At the PBE+D3(BJ) level, B4P3N in P63mc (remark: doubtful: it includes the strain energy of another functional's geometry) shows an energy of mixing from BN and BP in the P63mc structure of 271.1 meV/atom.
According to DFT (PBEsol), B6P5N in P31m, no. 157 (remark: doubtful: it includes the strain energy of another functional's geometry) has an energy of mixing from BN and BP in the P63mc structure of 165.6 meV/atom.